DFT results

At the HSE06 ΔSCF level, a Si atom (bonded to 4 O at 1.60 to 1.63 Å; 6.0 Å into the amorphous SiO2 from the interface) in a stack of Si(111) with an overlayer of SiO2 (remark: atoms' shifts narrowly missed their lab check; one small model of the interface; the frozen core made Si's shifts 12% too large in test molecules; includes this model's interface dipole) shows a Si 2p XPS peak shift towards higher binding energy from the average position inside the elemental silicon of 3.68 eV.